Simulation summary

Tl6TeO6 (11-20) in R-3, Tl-terminated, with O beneath, from the bulk band edges by DFT (r2SCAN) -> ionization energy 4.81 eV
Bi3GaS6 (010) in Cmc21, terminated by 2 S, with S and 3 Bi beneath, from the bulk band edges by hybrid DFT (HSE06) -> ionization energy 6.66 eV
alpha-KHF2 (101), terminated by a half layer of K, with F beneath, from the bulk band edges by DFT (r2SCAN) -> ionization energy 7.64 eV
Ni2Ge3O8 (110) in C2/m, O-terminated, with O and Ni beneath, from the bulk band edges by r2SCAN+U -> ionization energy 7.52 eV
Bi3NbO7 (001) in P-1, terminated by a half layer of Bi, with O, Bi and O beneath, from the bulk band edges by hybrid DFT (HSE06) -> ionization energy 5.69 eV
C8H8Cu2N8 (010) in P21/c, Cu-terminated, with N beneath, from the bulk band edges by r2SCAN+rVV10 -> ionization energy 5.59 eV
monoclinic AlNbO4 (001), terminated by 2 O, with Al beneath, from the bulk band edges by hybrid DFT (HSE06) -> ionization energy 8.32 eV
PuBr3-type DyCl3 (021), Cl-terminated, with Dy beneath, from the bulk band edges by hybrid DFT (HSE06) (remark: 4f levels left out) -> ionization energy 8.58 eV
SrAs (11-20) in P-62m, Sr-terminated, with 2 Sr and 6 As beneath, from the bulk band edges by hybrid DFT (HSE06) -> ionization energy 1.98 eV
Ba2PtO3 in Immm, (001) surface, ending in O over Ba, from the bulk band edges by DFT (r2SCAN) -> ionization energy 1.80 eV
HfTi3O8 (10-2) in P-1, HfTiO6-terminated, with 2 Ti beneath, from the bulk band edges by hybrid DFT (HSE06) -> ionization energy 7.60 eV
C10H18O4Sn2 (01-1) in P-1, H-terminated, with 2 H (out of 3 H), C, a half layer of H, Sn, HC, H (out of 3 H), C, H, 2 H and H beneath, from the bulk band edges by r2SCAN+rVV10 -> ionization energy 4.61 eV
Y2Ag3BiS6 (100) in C2/m, AgBiS2-terminated, with YAgS2 beneath, from the bulk band edges by hybrid DFT (HSE06) -> ionization energy 5.34 eV
Ag3NbSe2S2 in Cmm2, (111) surface, ending in AgSe (out of Ag2Se) over AgNbSeS, from the bulk band edges by r2SCAN+rVV10 -> ionization energy 4.98 eV
ZnBeTe2 (122) in Pmn21, Te-terminated, with Zn2Be2Te2 beneath, from the bulk band edges by r2SCAN+rVV10 -> ionization energy 5.27 eV
MgZn2Te3 (101) in Cc, MgZn2Te3-terminated, with MgZn2Te3 beneath, from the bulk band edges by hybrid DFT (HSE06) -> ionization energy 5.86 eV